Computed values

| Crystal | System | Method | Remark | Result |
|---|---|---|---|---|
| OH-terminated amorphous Al2O3 (7.2 OH nm⁻²) | inhibitor layer of pivalic acid (bound by tBuCOOH + OH* → C5H9O2* + H2O), 1.11 nm² cell | r2SCAN+rVV10 | this method missed its lab check on layers' densities and losses; one patch of a glass that a learned potential made; the slab has a lower form | saturation coverage, until sites run out or further molecules gain over 1.0 eV less than the first 3.6 molecules per nm² |
| non-crystalline Si3N4 with 4.3 surface NH2 and 4.3 surface NH per square nanometer | inhibitor layer of hexanethiol (bound by HexSH → C6H13S* + H*, opening a bond of the surface), 1.16 nm² cell | HSE06-D3(BJ)//r2SCAN+rVV10 | r2SCAN+rVV10 missed its lab check on layers' densities and losses; one patch of a glass that a learned potential made; sensitive to the site; the slab has a lower form; this layer may not form | saturation coverage, until sites run out or further molecules gain over 1.0 eV less than the first 2.6 molecules per nm² |
| OH-terminated amorphous HfO2 (6.7 OH nm⁻²) | inhibitor layer of butylamine (bound by BuNH2 + OH* → C4H10N* + H2O), 1.19 nm² cell | r2SCAN+rVV10 | this method missed its lab check on layers' densities and losses; one patch of a glass that a learned potential made; the full layer is unfavourable at 200 °C and 100 Pa | saturation coverage, until sites run out or further molecules gain over 0.5 eV less than the first 4.2 molecules per nm² |
| bare W(110) | inhibitor layer of methanethiol (bound by MeSH → CH3S* + ½ H2), 1.48 nm² cell | RPBE//r2SCAN+rVV10 | r2SCAN+rVV10 missed its lab check on layers' densities and losses; its electronic state is in doubt | saturation coverage, until sites run out or further molecules gain over 2.0 eV less than the first 7.4 molecules per nm² |
| bare TiN(100) surface | inhibitor layer of (dimethylamino)trimethylsilane (bound by SiMe3(NMe2) → SiC5H14N* + ½ H2), 1.78 nm² cell | RPBE//r2SCAN+rVV10 | r2SCAN+rVV10 missed its lab check on layers' densities and losses; its electronic state is in doubt; this layer may not form | saturation coverage, until sites run out or further molecules gain over 0.5 eV less than the first 1.7 molecules per nm² |
| hydroxylated hexagonal La2O3(0001), with 10.0 OH per nm² | inhibitor layer of (dimethylamino)trimethylsilane (bound by SiMe3(NMe2) + H* → SiC3H9* + C2H7N), 1.20 nm² cell | rev-vdW-DF2//r2SCAN+rVV10 | r2SCAN+rVV10 missed its lab check on layers' densities and losses; the slab has a lower form; this layer may not form | saturation coverage, until sites run out or further molecules gain over 0.5 eV less than the first 2.5 molecules per nm² |
| bare (0001) face of ruthenium | inhibitor layer of isopropanol (bound by iPrOH → C3H7O* + ½ H2), 1.57 nm² cell | optB88-vdW//r2SCAN+rVV10 | r2SCAN+rVV10 missed its lab check on layers' densities and losses | saturation coverage, until sites run out or further molecules gain over 0.8 eV less than the first 3.8 molecules per nm² |
| native oxide of molybdenum, modeled as amorphous MoO3 with 4.1 OH per nm² | inhibitor layer of acetic acid (bound by AcOH + OH* → C2H3O2* + H2O), 1.46 nm² cell | ωB97M-V//r2SCAN+rVV10 | r2SCAN+rVV10 missed its lab check on layers' densities and losses; one patch of a glass that a learned potential made; the full layer is unfavourable at 200 °C and 100 Pa | saturation coverage, until sites run out or further molecules gain over 0.6 eV less than the first 4.1 molecules per nm² |
| bare (110) face of molybdenum | inhibitor layer of benzotriazole (bound by benzotriazole → C6H5N3*), 1.54 nm² cell | RPBE//r2SCAN+rVV10 | r2SCAN+rVV10 missed its lab check on layers' densities and losses; sensitive to the site | saturation coverage, until sites run out or further molecules gain over 2.2 eV less than the first 2.0 molecules per nm² |
| methylated amorphous SiO2 (a model of SiOCH), with 2.8 Si-CH3 and 1.4 OH per nm² | inhibitor layer of HCOOH (bound by HCOOH + OH* → CHO2* + H2O), 1.45 nm² cell | rev-vdW-DF2//r2SCAN+rVV10 | r2SCAN+rVV10 missed its lab check on layers' densities and losses; another form might fill its gaps; one patch of a glass that a learned potential made; the full layer is unfavourable at 200 °C and 100 Pa; the slab may have a lower form | saturation coverage, until sites run out or further molecules gain over 0.5 eV less than the first 1.4 molecules per nm² |
| bare Cu(111) | inhibitor layer of butyltrihydroxysilane (bound by Si(nBu)(OH)3 → SiC4H11O3* + ½ H2), 1.48 nm² cell | rev-vdW-DF2//r2SCAN+rVV10 | r2SCAN+rVV10 missed its lab check on layers' densities and losses | saturation coverage, until sites run out or further molecules gain over 0.5 eV less than the first 5.4 molecules per nm² |
| clean C54-TiSi2(001) | inhibitor layer of butylphosphonic acid (bound by BuPO3H2 → PC4H10O3* + H*), 1.57 nm² cell | RPBE//r2SCAN+rVV10 | r2SCAN+rVV10 missed its lab check on layers' densities and losses; sensitive to the site; the slab has a lower form | saturation coverage, until sites run out or further molecules gain over 1.7 eV less than the first 3.2 molecules per nm² |
| OH-terminated amorphous TiO2 (4.1 OH nm⁻²) | inhibitor layer of ethanol (bound by EtOH + OH* → C2H5O* + H2O), 1.46 nm² cell | rev-vdW-DF2//r2SCAN+rVV10 | r2SCAN+rVV10 missed its lab check on layers' densities and losses; one patch of a glass that a learned potential made; sensitive to the site | saturation coverage, until sites run out or further molecules gain over 0.6 eV less than the first 4.1 molecules per nm² |
| bare (0001) face of cobalt | inhibitor layer of butylphosphonic acid (bound by BuPO3H2 → PC4H10O3* + ½ H2), 1.47 nm² cell | optB88-vdW//r2SCAN+rVV10 | r2SCAN+rVV10 missed its lab check on layers' densities and losses | saturation coverage, until sites run out or further molecules gain over 1.4 eV less than the first 5.4 molecules per nm² |
| Si(100)-(2×1) with two H per dimer, one on each dimer atom | inhibitor layer of aniline (bound by aniline → C6H6N* + H*, opening a bond of the surface), 1.18 nm² cell | ωB97M-V//r2SCAN+rVV10 | r2SCAN+rVV10 missed its lab check on layers' densities and losses; this layer may not form | saturation coverage, until sites run out or further molecules gain over 0.5 eV less than the first 3.4 molecules per nm² |
| Si0.5Ge0.5(100)-(2×1):H (1 H per dimer atom) | inhibitor layer of (dimethylamino)trimethylsilane (bound by SiMe3(NMe2) + H* → SiC3H9* + C2H7N), 1.22 nm² cell | r2SCAN+rVV10 | this method missed its lab check on layers' densities and losses; this layer may not form | saturation coverage, until sites run out or further molecules gain over 0.5 eV less than the first 2.4 molecules per nm² |